First-principles data

Calculations on Al2TeSBr2 (P-1) with MACE-MPA-0+D3(BJ) (machine-learned potential) yield a mean atomic volume of 29.9 Å³/atom.
Calculations on MgFePt2 (P4/mmm) (+1% biaxial (001) strain at constant perpendicular cell length) with DFT (PBEsol) yield a net magnetic moment μ of 0.87 μB/atom.
With PET-MAD-S 1.6 (machine-learned potential), we obtain for TaNbAu (P4/nmm) a lowest zone-centre optic mode frequency (negative when imaginary) of 72.07 cm⁻¹.
Calculations on SrO2 (Immm) (-2% uniaxial strain along [100]) with r2SCAN meta-GGA yield an energy difference ΔE with respect to the unstrained lattice of 1.625 meV/atom and a uniaxial tensile stress (negative in compression) of -1.644 GPa.
With r2SCAN meta-GGA, we obtain for Ti3Ge (Cmcm) an electron-phonon mass enhancement parameter λ of 0.406 and a 300 K electron mean free path of 3.792 nm.
With r2SCAN meta-GGA, we obtain for AuAg (Pmmn) a DOS near EF (about ±0.2 eV) of 0.308 states/eV per atom, a shear modulus (VRH average) of 28.11 GPa, a Young's modulus (Voigt–Reuss–Hill average) of 78.52 GPa, a Poisson's ratio νH in the Hill approximation of 0.397, a longitudinal acoustic velocity (polycrystalline average) of 3.367 km/s and a transverse wave speed cT in a polycrystalline solid of 1.392 km/s.
With MACE-MPA-0 (machine-learned potential), we obtain for Ta2WAl9 (Fmmm) a lowest zone-centre optic mode frequency (negative when imaginary) of 70.86 cm⁻¹.
With r2SCAN meta-GGA, we obtain for La2Au (P-3m1) a ρ0λ along c of 15.11 10⁻¹⁶ Ω m².
With DFT (PBEsol), we obtain for InAl3N4 (Pm) (remark: without LO-TO splitting) an ω_max(Γ) of 770 cm⁻¹.
Calculations on La2ZnAgGe2 (P-6m2) with r2SCAN meta-GGA yield a formation energy per atom of -0.71 eV atom⁻¹.
Calculations on Ba2RhCu2 (R-3m) with HSE12 yield a mean atomic volume of 32.0 Å³/atom.
Calculations on cubic ZrPt3 (biaxial ε∥ = -0.75%, (001) plane) with HSE06 hybrid DFT yield a calculated energy gap of 0.00 eV.